Calculated properties

| Compound | Symmetry | Case | Method | Remark | Result |
|---|---|---|---|---|---|
| NixZn1−xWO4 (x = 0.375) | P2/c | randomly mixed alloy | r²SCAN+U | - | mean sizes of spin moments in atomic spheres (Ni) 1.71 μB |
| FexCo1−xSn2 (x = 0.75) | I4/mcm | randomly mixed alloy | r2SCAN meta-GGA | - | mean sizes of spin moments in atomic spheres (Fe) 2.50 μB; mean sizes of spin moments in atomic spheres (Co) 0.93 μB |
| (NbxFe1−x)2O5 (x = 0.75) | C2/c | randomly mixed alloy | r2SCAN meta-GGA | - | mean sizes of spin moments in atomic spheres (Fe) 1.96 μB; mean sizes of spin moments in atomic spheres (O) 0.06 μB |
| NixMn1−xTiO3 (x = 0.5) | R-3 | randomly mixed alloy | r²SCAN+U | - | mean sizes of spin moments in atomic spheres (Mn) 4.12 μB; mean sizes of spin moments in atomic spheres (Ni) 1.70 μB |
| YTixV1−xO3 (x = 0.125) | Pnma | randomly mixed alloy | r²SCAN+U | - | mean sizes of spin moments in atomic spheres (V) 1.60 μB; mean sizes of spin moments in atomic spheres (Ti) 0.09 μB |
| (SrxCa1−x)2CuO3 (x = 0.35) | Immm | randomly mixed alloy | r2SCAN meta-GGA | - | mean sizes of spin moments in atomic spheres (Cu) 0.47 μB |
| (LuxGd1−x)2O3 (x = 0.125) | Ia-3 | randomly mixed alloy | r2SCAN meta-GGA | - | mean sizes of spin moments in atomic spheres (Gd) 6.85 μB |
| MnxY1−xCoGe (x = 0.5) | Pnma | randomly mixed alloy | r2SCAN meta-GGA | - | mean sizes of spin moments in atomic spheres (Mn) 3.83 μB; mean sizes of spin moments in atomic spheres (Y) 0.05 μB; mean sizes of spin moments in atomic spheres (Co) 0.90 μB |
| MnAl0.75Mg0.25Ge | P4/nmm | random alloy | r2SCAN meta-GGA | - | mean sizes of spin moments in atomic spheres (Mn) 2.43 μB; mean sizes of spin moments in atomic spheres (Al) 0.06 μB; mean sizes of spin moments in atomic spheres (Ge) 0.11 μB |
| Cr2.5W2.5Si3 | I4/mcm | randomly mixed alloy | r2SCAN meta-GGA | - | mean sizes of spin moments in atomic spheres (W) 0.06 μB; mean sizes of spin moments in atomic spheres (Cr) 1.79 μB |
| GdTixCr1−xO3 (x = 0.75) | Pnma | randomly mixed alloy | r²SCAN+U | - | mean sizes of spin moments in atomic spheres (Gd) 6.83 μB; mean sizes of spin moments in atomic spheres (Ti) 0.66 μB; mean sizes of spin moments in atomic spheres (Cr) 2.44 μB |
| Ba2Mn0.5Zn0.5ReO6 | Fm-3m | random alloy | r²SCAN+U | - | mean sizes of spin moments in atomic spheres (Mn) 4.15 μB; mean sizes of spin moments in atomic spheres (Re) 0.39 μB |
| LuxGd1−xTaO4 (x = 0.625) | P2/c | randomly mixed alloy | r2SCAN meta-GGA | - | mean sizes of spin moments in atomic spheres (Gd) 6.86 μB |
| NiW0.5Mo0.5O4 | P2/c | random alloy | r²SCAN+U | - | mean sizes of spin moments in atomic spheres (Ni) 1.69 μB |
| MnxGa1−xNi (x = 0.733) | Pm-3m | randomly mixed alloy | r2SCAN meta-GGA | The cell didn't keep the structure that is given, since it was strained by 5%, so its values are those of a distorted form | mean sizes of spin moments in atomic spheres (Mn) 3.73 μB; mean sizes of spin moments in atomic spheres (Ni) 0.78 μB |
| CoxMn1−xSi (x = 0.25) | P213 | randomly mixed alloy | r2SCAN meta-GGA | - | mean sizes of spin moments in atomic spheres (Mn) 2.04 μB; mean sizes of spin moments in atomic spheres (Co) 0.52 μB; mean sizes of spin moments in atomic spheres (Si) 0.09 μB |
| FeSi1−xRhx (x = 0.5) | Pm-3m | randomly mixed alloy | r2SCAN meta-GGA | The cell didn't keep the structure that is given, since its atoms moved up to 1.6 Å from their sites and it was strained by 10%, so its values are those of a distorted form | mean sizes of spin moments in atomic spheres (Fe) 2.71 μB; mean sizes of spin moments in atomic spheres (Rh) 0.49 μB; mean sizes of spin moments in atomic spheres (Si) 0.09 μB |
| Ge0.733Cr0.267Te | R3m | random alloy | r²SCAN+rVV10 | - | mean sizes of spin moments in atomic spheres (Cr) 3.78 μB; mean sizes of spin moments in atomic spheres (Te) 0.07 μB |
| Co2Mn0.75Nb0.25Ga | Fm-3m | randomly mixed alloy | r2SCAN meta-GGA | - | mean sizes of spin moments in atomic spheres (Co) 0.87 μB; mean sizes of spin moments in atomic spheres (Mn) 3.12 μB; mean sizes of spin moments in atomic spheres (Nb) 0.24 μB; mean sizes of spin moments in atomic spheres (Ga) 0.06 μB |
| GdTixAl1−xO3 (x = 0.375) | Pnma | randomly mixed alloy | r²SCAN+U | - | mean sizes of spin moments in atomic spheres (Gd) 6.85 μB; mean sizes of spin moments in atomic spheres (Ti) 0.64 μB |
| ZnxMn1−xSe (x = 0.25) | F-43m | randomly mixed alloy | r2SCAN meta-GGA | - | mean sizes of spin moments in atomic spheres (Mn) 4.25 μB |
| CaVxTi1−xO3 (x = 0.5) | Pnma | randomly mixed alloy | r²SCAN+U | - | mean sizes of spin moments in atomic spheres (V) 0.76 μB |
| (NbxFe1−x)2O5 (x = 0.625) | C2/c | randomly mixed alloy | r2SCAN meta-GGA | - | mean sizes of spin moments in atomic spheres (Fe) 2.00 μB; mean sizes of spin moments in atomic spheres (O) 0.07 μB |
| PbxV1−xO (x = 0.75) | P4/nmm | randomly mixed alloy | r²SCAN+rVV10 | - | mean sizes of spin moments in atomic spheres (V) 1.75 μB |